Q: What does r²SCAN give for Ag solute at the Σ9(114)[1$\bar{1}$0] STGB in bcc Mo (one solute per 0.84 nm² of boundary area) (remark: only its sign was checked against measurements)?
A: The change in Griffith work of interfacial separation per solute atom (Rice-Wang, negative if embrittling), solute at the energetically preferred site on either fracture surface is -1.25 eV and the change in the Griffith work of interfacial separation due to the solute (most stable site on either fracture surface) is -0.24 J/m^2.

Q: What does PBEsol give for Ag solute atom at the Σ3 (112) symmetric tilt grain boundary about [1$\bar{1}$0] in fcc Cu (one solute per 0.63 nm² of boundary area) (remark: only its sign in r2SCAN was checked against measurements)?
A: The change in Griffith work of interfacial separation per solute atom (Rice-Wang, negative if embrittling), solute at the energetically preferred site on either fracture surface is -0.45 eV.

Q: What does RPBE give for O interstitial at the (112)[1$\bar{1}$0] symmetric tilt GB in C11b MoSi$_{2}$ (one solute per 0.82 nm² of boundary area) (remark: not checked against measurements)?
A: The change in Griffith work of interfacial separation per solute atom (Rice-Wang, negative if embrittling), solute at the energetically preferred site on either fracture surface is -2.89 eV.

Q: What does PBEsol give for Al at the hcp Ru Σ13 (31$\bar{4}$0)[0001] symmetric tilt boundary (one solute per 0.83 nm² of boundary area) (remark: only its sign in r2SCAN was checked against measurements)?
A: The change in Griffith work of interfacial separation per solute atom (Rice-Wang, negative if embrittling), solute at the energetically preferred site on either fracture surface is -0.84 eV.

Q: What does PBEsol give for F at the Σ9 (114)[1-10] symmetric tilt grain boundary in fcc Ir (one solute atom per 1.25 nm²) (remark: only its sign in r2SCAN was checked against measurements; the parted cell's thin grains changed as it relaxed)?
A: The ΔW$_{sep}$ per solute atom (Rice-Wang), as-cleaved solute site, negative for embrittlement is -1.25 eV.

Q: What does PBEsol give for substitutional S on Cu sites at the (101)[010] symmetric tilt grain boundary of θ-phase CuAl$_{2}$ (one solute per 0.92 nm² of boundary area) (remark: not checked against measurements; a lower structure of the clean boundary exists)?
A: The change in Griffith work of interfacial separation per solute atom (Rice-Wang, negative if embrittling), solute at the energetically preferred site on either fracture surface is -1.70 eV.

Q: What does PBEsol give for C solute at the Σ9(114)[1$\bar{1}$0] STGB in bcc W (one solute per 0.85 nm² of boundary area) (remark: only its sign in r2SCAN was checked against measurements)?
A: The change in Griffith work of interfacial separation per solute atom (Rice-Wang, negative if embrittling), solute at the energetically preferred site on either fracture surface is 0.14 eV.

Q: What does RPBE give for O in an interstitial position at the (113) twin GB of C54 TiSi$_{2}$ (one solute per 0.72 nm² of boundary, lattice parameters ordered a < b < c) (remark: not checked against measurements; the fracture surfaces are metastable)?
A: The change in Griffith work of interfacial separation per solute atom (Rice-Wang, negative if embrittling), solute at the energetically preferred site on either fracture surface is -1.73 eV.

Q: What does RPBE give for interfacial Cl at coincident Mo(110)/3C-SiC(111) (Si-terminated) (one impurity atom per 0.84 nm², near-coincidence match of 6:5 surface cells, in-plane rotation 19.5°, misfit accommodated by straining SiC 2.3% and 0.2%) (remark: the same calculation in r2SCAN missed its lab check; an idealized interface, with no sites tried inside the SiC; includes a transfer of charge that parted faces wouldn't have)?
A: The Rice-Wang change in cleavage work per impurity atom (negative when embrittling), impurity left on the SiC side of the cleaved interface is -4.13 eV.

Task: estimate the rev-vdW-DF2 result for interstitial H at the coincidence interface of C54 TiSi2(001) with two sheets of graphene (one solute atom per 0.59 nm², matched at 1:4 surface cells, rotated by 0.1°, graphene strained by -2.8% and -3.4%, with a the shortest axis and c the longest) (remark: the same calculation in r2SCAN missed its lab check; an idealized interface, with no sites tried inside the graphene).
Answer: Rice-Wang change in cleavage work per impurity atom (negative when embrittling), impurity left on the TiSi$_{2}$ side of the cleaved interface -0.19 eV

Q: What does PBEsol give for P at the Σ7 (321)[-111] symmetric tilt grain boundary in fcc Rh (one solute atom per 0.81 nm²) (remark: only its sign in r2SCAN was checked against measurements)?
A: The change in Griffith work of interfacial separation per solute atom (Rice-Wang, negative if embrittling), solute at the energetically preferred site on either fracture surface is -0.91 eV.

Q: What does RPBE give for Sb substituting for Si at the coincidence interface of Si-terminated CoSi2(111) with β-Si3N4(0001) (one solute atom per 0.49 nm², matched at 4:1 surface cells, rotated by 0°, Si3N4 strained by -1.2% and -1.2%) (remark: the same calculation in r2SCAN missed its lab check; an idealized interface, with no sites tried inside the Si3N4; the fracture surfaces are metastable)?
A: The Rice-Wang change in cleavage work per impurity atom (negative when embrittling), impurity left on the CoSi$_{2}$ side of the cleaved interface is -2.05 eV.

Q: What does PBEsol give for O at the coincidence interface of Rh(111) with O-terminated α-quartz SiO2(0001) (one impurity atom per 0.81 nm², near-coincidence match of 13:4 surface cells, in-plane rotation 13.9°, misfit accommodated by straining SiO$_{2}$ -1.5% and -1.5%) (remark: the same calculation in r2SCAN missed its lab check; an idealized interface, with no sites tried inside the SiO2; the fracture surfaces are metastable; the bare oxygen-rich face may have a lower form)?
A: The Rice-Wang change in work of separation per solute atom, solute on the Rh fracture surface (negative if embrittling) is -1.24 eV.

Task: estimate the RPBE result for interstitial O at the coincidence interface of tetragonal MoSi2(110) with Ru(0001) (area per solute 1.24 nm², surface cell ratio 7:19, relative rotation 4.2°, residual Ru strain 1.6% / 1.3%) (remark: the same calculation in r2SCAN missed its lab check; an idealized interface, with no sites tried inside the Ru; the conductor would break within itself first).
Answer: Rice-Wang change in cleavage work per impurity atom (negative when embrittling), impurity left on the MoSi$_{2}$ side of the cleaved interface -3.23 eV

Task: estimate the r²SCAN result for interstitial O at the coincidence interface of C54 TiSi2(001) with Si-terminated 3C-SiC(111) (one solute in every 0.59 nm², 3:7 surface cells coincident, 10.7° twist, SiC lattice strained by 1.6% and 1%, axes ordered from a (shortest) to c (longest)) (remark: this method missed its lab check; an idealized interface, with no sites tried inside the SiC).
Answer: Rice-Wang change in cleavage work per impurity atom (negative when embrittling), impurity left on the TiSi$_{2}$ side of the cleaved interface -0.93 eV and solute-induced change in the work of separation per unit area, with the solute left on the TiSi$_{2}$ fracture surface -0.25 J/m^2

Task: estimate the RPBE result for Sb substituting for Si at the (114)[1-10] symmetric tilt grain boundary in C11b WSi2 (one solute atom per 0.82 nm²) (remark: not checked against measurements; the fracture surfaces are metastable).
Answer: change in Griffith work of interfacial separation per solute atom (Rice-Wang, negative if embrittling), solute at the energetically preferred site on either fracture surface -2.43 eV